We ran r²SCAN on Ga2 La8 Ni1 (space group #12) and found that its unscreened Drude ħω_p is 2.19 eV, its lowest principal unscreened plasma frequency is 1.87 eV, its first (lowest) plasmon energy is 10.64 eV, its localized surface plasmon resonance quality factor −ε1/ε2 at 633 nm is 0.28, its solar absorptance of an opaque sample is 35 % and its daylight transmittance of a 10 nm film is 18 %.